First-principles data

r2SCAN+rVV10 run on initially bare tetragonal SrTiO3(001), TiO2-ended, after adsorbing 2.5 HBr per nm², 1.21 nm² cell (remark: a rebuilt layer, which a real surface needn't reach; from a provisional projection) finished: mean H-O ICOHP (added H bonded to 1 O) = -9.00 eV, mean H-O bond order ICOBI (added H bonded to 1 O) = 0.74
r2SCAN+rVV10 run on fluorinated anatase TiO2(001), with 4.7 terminal F per nm², after adsorbing 1.6 HF per nm², 1.28 nm² cell (remark: a rebuilt layer, which a real surface needn't reach; from a provisional projection) finished: mean H-O ICOHP (added H bonded to 1 O) = -9.12 eV, mean H-O bond order ICOBI (added H bonded to 1 O) = 0.75